r2SCAN+SOC predicts that N1 Sc2 Si2 Y2 (I4/mmm, no. 139) has a density of electronic states g(E) within roughly 0.2 eV on either side of the Fermi level of 0.787 states/eV per atom.
r2SCAN predicts that Cd1 O4 Zn3 (P3m1, no. 156) (remark: without LO-TO splitting) has a maximum zone-center phonon frequency (no LO-TO splitting) of 583 1/cm.